DFT results

* monoclinic Sr-In compound SrIn4 (space group C2/m, No. 12): DFT (r2SCAN) Fermi-level density of states 0.16 per eV per atom
* tetragonal europium manganese oxide EuMnO2 (space group P4/mmm, No. 123): DFT (r2SCAN) Fermi-level density of states 1.04 per eV per atom
* hexagonal Li-Au-Bi compound Li2AuBi (space group P63/mmc, No. 194): DFT (r2SCAN) Fermi-level density of states 0.07 per eV per atom
* cubic manganese cobalt phosphide MnCo2P (space group Fm-3m, No. 225): DFT (r2SCAN) Fermi-level density of states 0.231 per eV per atom
* monoclinic Ta-Nb-Os-Ir compound TaNb2Os4Ir (space group P2/m, No. 10): DFT (r2SCAN) Fermi-level density of states 0.41 per eV per atom
* hexagonal scandium cobalt boride ScCo3B2 (space group P6/mmm, No. 191), spin-paired calculation: DFT (r2SCAN) Fermi-level density of states 0.518 per eV per atom
* HfSe5 (space group Cmcm): r²SCAN+rVV10 Fermi-level density of states 0.004 per eV per atom
* triclinic potassium ruthenium oxide KRu3O6 (space group P-1, No. 2): r²SCAN+rVV10 Fermi-level density of states 0.115 per eV per atom
* monoclinic TaNF (space group P21/c, No. 14): DFT (r2SCAN) Fermi-level density of states 0.341 per eV per atom
* monoclinic vanadium fluoride V2F5 (space group C2, No. 5): r²SCAN+U Fermi-level density of states 0.223 per eV per atom
* cubic potassium manganese fluoride KMn2F6 (space group Fm-3m, No. 225): r²SCAN+U Fermi-level density of states 0.112 per eV per atom